When Ba3Mn2O6Sr (C2) (in the Ba3SrCu2O6 lattice) is calculated with HSE06, the largest single-site spin moment (m_max) is 3.869 Bohr magnetons. When Pd7PtRe (Imm2) is calculated with PET-OMat-S (machine-learned potential) (remark: without LO-TO splitting), the highest-frequency Γ mode without LO–TO splitting is 209 cm^-1. We ran PET-OMat-S (machine-learned potential) on CoPd2 (Pnma) and found that its GH is 66.55 GPa, its Young's modulus (Voigt–Reuss–Hill average) is 173.6 GPa, its Poisson's ratio from the Hill-averaged bulk and shear moduli is 0.304, its longitudinal acoustic velocity (polycrystalline average) is 4.697 km s⁻¹, its transverse elastic wave velocity in the polycrystal is 2.493 km s⁻¹ and its elastic Debye temperature θD is 343.7 K. We ran BLYP on Al2BN2Sb (P3m1) and found that its mean density of states in a window of roughly ±0.4 eV centred on EF is 0.116 states/eV per atom. We ran r2SCAN-L on Ir3Mo2Ni3 (P-6m2) and found that its mean density of states in a window of roughly ±0.2 eV centred on EF is 0.862 states/eV per atom. We ran HISS on CNb2Sb MAX phase and found that its mean density of states in a window of roughly ±0.2 eV centred on EF is 0.362 states/eV per atom. We ran PET-OMat-S (machine-learned potential) on Al2Cu2IrNi2Pt (P-4m2) and found that its lowest zone-centre optic mode frequency (negative when imaginary) is -66.05 cm^-1. We ran r2SCAN+rVV10 on CoS2Zn (P-4m2) and found that its B0 is 32 GPa. When AlGa7Se6Te2 (P3m1) (uniaxial strain ε = +1% along [1-100]) is calculated with HSE06+D3(BJ), the calculated smallest valence-to-conduction band gap at the same k-point is 1.513 eV. When As4Ga7PSb2 (R3m) is calculated with PET-MAD-S 1.6 (machine-learned potential), the volume is 24.1 Å^3/atom. When Ba2ScNbO6 (Amm2) (-1.5% biaxial strain in the (010) plane) is calculated with PBEsol (remark: doubtful), the mean clamped-ion dielectric constant is 5.223 and the static refractive index n(0) averaged over directions is 2.285. We ran PBEsol on SrCaFeN2 (C2/m) and found that its magnetization M is 0.00 μB per atom. When CaSnTe2 (P4/mmm) is calculated with vdW-DF-cx (remark: doubtful: the differences between the cells may be largely numerical noise or rounding), the B0 is 39 GPa. When Co3Ni3Sn2 (R3m) is calculated with BEEF-vdW, the DOS spin polarization near EF is -62.30 % and the largest single-site spin moment (m_max) is 1.624 Bohr magnetons. We ran MACE-MPA-0 (machine-learned potential) on V2Si (I4/mcm) and found that its lowest zone-centre optic mode frequency (negative when imaginary) is 102.1 cm^-1. We ran PET-OMat-S (machine-learned potential) on Cs2CaMg2Te4 (C2/m) and found that its formation energy per atom is -1.19 eV atom⁻¹. We ran HSE06 on Au6TiY2 (P6/mmm) and found that its calculated electronic band gap is 0.00 eV. When NiPtRu2Si4 (Amm2) is calculated with PBEsol, the formation energy per atom is -0.57 eV atom⁻¹. We ran LDA on F6MgV (P4/mmm) (P4/mmm atomic arrangement with 33% mixed pairs) (remark: doubtful: it includes the strain energy of another functional's geometry) and found that its ΔE vs. Fm-3m order is 185.9 meV atom⁻¹. We ran GFN1-xTB (tight binding) on Nb2Se8TaW (P-6m2) and found that its volume is 18.2 Å^3/atom. When Ir2CoAl4 (P4/mmm) (on the lattice of Cu2CoAl4) is calculated with PBEsol, the mean density of states in a window of roughly ±0.2 eV centred on EF is 0.433 states/eV per atom, the DOS spin polarization near EF is 13.29 %, the GH is 78.27 GPa, the Young's modulus (Voigt–Reuss–Hill average) is 210.2 GPa, the C11 is 351.5 GPa and the C12 is 129.0 GPa. We ran AM05 on Ba4CdLi3Pd4Zn4 (R3m) and found that its mean density of states in a window of roughly ±0.4 eV centred on EF is 0.554 states/eV per atom. We ran PET-OMat-S (machine-learned potential) on CrNb2CN2 (I4/mmm) and found that its volume is 10.7 Å^3/atom. We ran PBEsol on Bi2InS4Cl (C2/m) and found that its formation energy per atom is -0.60 eV atom⁻¹.